DFT results

Crystal	Symmetry	System	Method	Result
CsCuPTeSe2	P21/c	-	r²SCAN	mean atomic volume 31.1 A^3/atom
ScGa3HO5	C2/m	temperature: 300	Boltzmann equation in r2SCAN	isotropic average of the lattice thermal conductivity tensor at 300 K (Boltzmann transport, r2SCAN meta-GGA) 12.14 W/(m·K); smallest principal value of the lattice thermal conductivity tensor at 300 K calculated with the r²SCAN functional 5.10 W/(m·K); ratio of the largest to the smallest principal lattice thermal conductivity at 300 K calculated with r2SCAN 4.5; mode-averaged phonon linewidth normalized by frequency at 300 K with the r2SCAN meta-GGA 1.3 %; relative coherence contribution to the lattice thermal conductivity at 300 K (BTE, r2SCAN) 2.38 %